Computed values

gaseous ZnC10H15, the monomer of Zn2(C5Me5)2, from the crystal with space group P-1, 2 formula units per primitive cell by rev-vdW-DF2 => dipole moment magnitude 0.50 D
the gas-phase dissociative ionization e⁻ + InCl2(OEt) → InCl2⁺ + OEt + 2 e⁻ by CCSD(T)//ωB97X-D3(BJ) (remark: not checked against measurements; a structure keeps a stray imaginary mode) => thermodynamic threshold (T = 0 K) 11.15 eV
free-standing (011) slab of monoclinic (P21/c) ZrO2 with 8 cation layers, uncovered surfaces, 1×2 periodic cell by LDA on r2SCAN+rVV10 geometries (remark: not checked against measurements) => surface energy per unit area (mean of both faces) 1.7 J/m², ΔE vs. bulk monoclinic (P21/c) 500.3 meV per cation, size of the vacuum-level shift from one face to the other 0.00 eV
bis(1-dimethylamino-2-propoxo)nickel adsorbed on α-cristobalite SiO2(101) with 4.9 single silanols per nm², coverage 0.61 per nm², intact by ωB97M-V//r2SCAN+rVV10 (remark: the same calculation in r2SCAN+rVV10 missed its lab check) => electronic adsorption energy ΔE_ads, exothermic negative -1.81 eV
gas-phase dissociative ionization e⁻ + PhOMe → Ph + OCH3⁺ (rearranged) + 2 e⁻, parent molecule: anisole by ωB97M-V//ωB97X-D3(BJ) => thermodynamic threshold (T = 0 K) 11.47 eV
bare C54-TiSi2(001), Mg atom (bonded to 7 C, and to 2 Si and Ti of the surface) of intact adsorbed MgCp2, coverage 0.64 per nm² by r2SCAN on r2SCAN+rVV10 geometries (remark: the thin slab distorts; the surface is metastable, as it has a lower form; partly dissociated, with a bond stretched by over 18%) => atoms-in-molecules (AIM) charge on Mg in the ground state 1.60 e, atoms-in-molecules (AIM) charge on Mg with the core vacancy present and its charge counted 1.38 e, adsorbate's uptake of Bader electrons in response to core ionisation (overstates the charge transfer) 1.07
β-Si3N4(0001) with 6.0 NH2/nm² and 6.0 NH/nm², band of the symmetric Si-H stretch of SiH2 bonded to I and N (one mode per cell) at the reacting site after the step N-H* + SiH2I2 → N-SiH2I* + HI, 1.5 nm² supercell by rev-vdW-DF2 (remark: the product may have lower forms) => average bond length for the stretching mode 1.491 Å
interstitial O at the coincidence interface of Al3Sc(111) with Si-terminated 3C-SiC(111), one solute atom per 1.16 nm², with SiC strained 4.1% and 4.1% to fit a 4:13 surface-cell match at 13.9° rotation by RPBE (remark: the same calculation in r2SCAN missed its lab check; an idealized interface, with no sites tried inside the SiC; the conductor would break within itself first) => Rice-Wang embrittlement energy per solute atom, signed negative for embrittlers and positive for cohesion enhancers, solute ending up on the Al3Sc fracture surface -0.28 eV
ThCr2Si2-type ScCo2Si2, r²SCAN geometry by PBEsol + Boltzmann transport with a constant mean free path (remark: the same calculation in r2SCAN missed its lab check) => nH(295 K) from the magnitude of the mean Hall coefficient 3.18 ×10²² cm⁻³, Hall mobility at 295 K normalized to a 1 nm mean free path 1.42 cm²/(V s)
SiCl2 on an initially clean (110) surface of RuAl, adsorbed without dissociation, 1.00/nm² by vdW-DF2 (remark: at best metastable, as a reacted form is lower in r2SCAN+rVV10) => shortest bond length between an Si atom of the adsorbate and an Ru atom of the surface 2.42 Å
monoclinic (P21/c) ZrO2 with La on 3.12% and Y on 3.12% of cation sites and compensating vacancies on 1.56% of O sites, zero external stress, random alloy modelled by one Zr30LaYO63 SQS by r2SCAN+rVV10 => density 5.813 g/cc, effective infrared-active mode frequency 338 cm-1
silicon oxycarbide (amorphous, 9 at% C, 0 at% H, model formula Si42C10O64), one CH4 molecule, at the bottleneck of one simulation cell, within a ring of 12 Si, 1 C and 11 O, centered 2.7 Å from the nearest atom of the unperturbed glass, shortest contact H···O 2.16 Å by r2SCAN+rVV10 (remark: the glass is a bond-switching model) => jump length across the barrier 6.6 Å, maximum net displacement of a glass atom in the jump over the barrier 0.0 Å, energy barrier for that single jump from its higher-energy side at coarser settings 0.31 eV, single-hop migration barrier from the deeper site (coarser settings) 0.34 eV